[r²SCAN] ZrMnFePd5 (I4mm, No. 107): E_form = -0.54 eV/atom
[r²SCAN] Be2NiS3 (P4_2/mmc, No. 131): E_form = -0.92 eV/atom